Calculated properties

## ordered In$_{0.75}$Ga$_{0.25}$P in R3m, neutral In on the P site (site 2 of 4), 32-atom cell
GGA-PBEsol results
average nearest-neighbor outward relaxation at the defect site: 0.170 Å
largest host-atom relaxation distance: 0.195 Å

## ordered Mg$_{0.25}$Zn$_{0.75}$O in Pm$\bar{3}$m, neutral Zn monovacancy, 32-atom cell
GGA-PBE results
average nearest-neighbor outward relaxation at the defect site: 0.149 Å
largest host-atom relaxation distance: 0.150 Å

## ordered Mg$_2$Si$_{0.5}$Ge$_{0.5}$ in P4/mmm, neutral Ge on the Si site, 24-atom cell
GGA-PBE results
average nearest-neighbor outward relaxation at the defect site: 0.009 Å
largest host-atom relaxation distance: 0.009 Å

## ordered HgS$_{0.5}$Se$_{0.5}$ in P3m1, neutral Se monovacancy, under -0.75% of biaxial strain in the (0001) plane, 36-atom cell
GGA-PBE results
average nearest-neighbor outward relaxation at the defect site: 0.523 Å
largest host-atom relaxation distance: 0.556 Å

## Bi$_2$Al$_4$O$_9$ in Pbam, neutral Bi monovacancy, 30-atom cell
r2SCAN meta-GGA results
average nearest-neighbor outward relaxation at the defect site: 0.244 Å
largest host-atom relaxation distance: 0.584 Å

## Sc2CSe in R3m, neutral C vacancy, 28-atom cell
GGA-PBE results
average nearest-neighbor outward relaxation at the defect site: 0.207 Å
largest host-atom relaxation distance: 0.281 Å

## HfZrO4 in I41/a, neutral Zr vacancy, 24-atom cell
GGA-PBE results
average nearest-neighbor outward relaxation at the defect site: 0.134 Å
largest host-atom relaxation distance: 0.187 Å

## dolomite (CaMgC$_2$O$_6$), neutral Mg monovacancy, 40-atom cell
GGA-PBEsol results
average nearest-neighbor outward relaxation at the defect site: 0.165 Å
largest host-atom relaxation distance: 0.192 Å

## Ga2BAs3 in P3m1, neutral B vacancy, 24-atom cell
r2SCAN meta-GGA results
average nearest-neighbor outward relaxation at the defect site: -0.063 Å
largest host-atom relaxation distance: 0.599 Å

## Ga$_2$AlSb$_3$ in I$\bar{4}$m2, neutral Sb monovacancy (next to 4 Ga), under -1% of biaxial strain in the (001) plane, 30-atom cell
GGA-PBEsol results
average nearest-neighbor outward relaxation at the defect site: -0.424 Å
largest host-atom relaxation distance: 0.427 Å

## WSiC2 in R3m, neutral Si-on-C antisite (4-fold site), 28-atom cell
r2SCAN meta-GGA results
average nearest-neighbor outward relaxation at the defect site: 0.344 Å
largest host-atom relaxation distance: 0.685 Å

## Sn$_2$Ge$_3$Si$_7$ in P3m1, neutral Ge on the Si site (site 7 of 7), 36-atom cell
r2SCAN meta-GGA results
average nearest-neighbor outward relaxation at the defect site: 0.044 Å
largest host-atom relaxation distance: 0.051 Å

## Heusler LiPd$_2$Ge in Fm$\bar{3}$m, neutral Pd monovacancy, 32-atom cell
r2SCAN meta-GGA results
average nearest-neighbor outward relaxation at the defect site: -0.158 Å
largest host-atom relaxation distance: 0.332 Å

## La$_2$MnFeSi$_2$ in P$\bar{4}$m2, neutral Mn monovacancy, 24-atom cell
GGA-PBE results
average nearest-neighbor outward relaxation at the defect site: -0.243 Å
largest host-atom relaxation distance: 0.306 Å

## Mg$_2$CdZn$_3$S$_6$ in P3m1, neutral S monovacancy (site 2 of 6), 36-atom cell
GGA-PBE results
average nearest-neighbor outward relaxation at the defect site: -0.308 Å
largest host-atom relaxation distance: 0.544 Å

## TiSiC$_2$ in P6$_3$mc, neutral Ti monovacancy, 32-atom cell
GGA-PBE results
average nearest-neighbor outward relaxation at the defect site: 0.090 Å
largest host-atom relaxation distance: 0.182 Å

## GaAlNAs in P3m1, neutral Al on the Ga site, 36-atom cell
r2SCAN meta-GGA results
average nearest-neighbor outward relaxation at the defect site: -0.079 Å
largest host-atom relaxation distance: 0.081 Å

## ordered Cd$_{0.25}$Zn$_{0.75}$S$_{0.25}$Se$_{0.75}$ in R3m, neutral S monovacancy, 32-atom cell
DFT-LDA results
average nearest-neighbor outward relaxation at the defect site: -0.222 Å
largest host-atom relaxation distance: 1.079 Å

## ordered In$_{0.25}$Ga$_{0.75}$Se in P2$_1$/m, neutral In monovacancy, 32-atom cell
PBE+D3(BJ) results
average nearest-neighbor outward relaxation at the defect site: -0.352 Å
largest host-atom relaxation distance: 1.391 Å

## CsSi (cesium monosilicide) in Cmcm, neutral Cs monovacancy, 36-atom cell
GGA-PBEsol results
average nearest-neighbor outward relaxation at the defect site: -0.034 Å
largest host-atom relaxation distance: 0.278 Å

## ordered In$_{0.5}$Ga$_{0.5}$S$_{0.5}$Se$_{0.5}$ in P$\bar{6}$m2, neutral In on the Ga site, 32-atom cell
r2SCAN+D3(BJ) results
average nearest-neighbor outward relaxation at the defect site: 0.133 Å
largest host-atom relaxation distance: 0.174 Å

## ordered Sn$_{0.5}$Si$_{0.5}$C in P3m1, neutral Sn monovacancy (site 2 of 2), 32-atom cell
GGA-PBEsol results
average nearest-neighbor outward relaxation at the defect site: 0.061 Å
largest host-atom relaxation distance: 0.077 Å

## MoSeTe in P6$_3$mc, neutral Se monovacancy, 24-atom cell
rev-vdW-DF2 results
average nearest-neighbor outward relaxation at the defect site: -0.046 Å
largest host-atom relaxation distance: 0.057 Å

## AgAu$_7$ in Fm$\bar{3}$m, neutral Ag monovacancy, 32-atom cell
r2SCAN meta-GGA results
average nearest-neighbor outward relaxation at the defect site: -0.047 Å
largest host-atom relaxation distance: 0.047 Å

## Ba$_3$SSe$_2$ in P$\bar{6}$m2, neutral Ba monovacancy (site 2 of 4), 36-atom cell
GGA-PBE results
average nearest-neighbor outward relaxation at the defect site: 0.201 Å
largest host-atom relaxation distance: 0.330 Å

## MgCdZnO$_3$ in Cm, neutral Mg monovacancy, under +1% of biaxial strain in the (11-20) plane, 24-atom cell
GGA-PBEsol results
average nearest-neighbor outward relaxation at the defect site: 0.164 Å
largest host-atom relaxation distance: 0.188 Å

## C15 HfV$_2$, neutral vanadium on the Hf site, 24-atom cell
r2SCAN meta-GGA results
average nearest-neighbor outward relaxation at the defect site: -0.076 Å
largest host-atom relaxation distance: 0.100 Å

## Ti$_6$GaPb in P$\bar{6}$m2, neutral Pb on the Ti site (site 2 of 2), 24-atom cell
GGA-PBE results
average nearest-neighbor outward relaxation at the defect site: 0.060 Å
largest host-atom relaxation distance: 0.150 Å

## cuprite dicopper oxide, neutral Cu monovacancy, 24-atom cell
GGA-PBEsol results
remark: doubtful
average nearest-neighbor outward relaxation at the defect site: -0.164 Å

## hexagonal α-aluminium sulphide, neutral S monovacancy (site 2 of 3), 30-atom cell
GGA-PBE results
average nearest-neighbor outward relaxation at the defect site: -0.082 Å
largest host-atom relaxation distance: 0.655 Å

## HfSnGe$_2$O$_8$ in C222, neutral Sn on the Ge site, 36-atom cell
GGA-PBE results
average nearest-neighbor outward relaxation at the defect site: 0.113 Å
largest host-atom relaxation distance: 0.179 Å

## ordered ZnS$_{0.5}$Se$_{0.5}$ in R3m, neutral Se on the S site, 28-atom cell
GGA-PBE results
average nearest-neighbor outward relaxation at the defect site: 0.089 Å
largest host-atom relaxation distance: 0.092 Å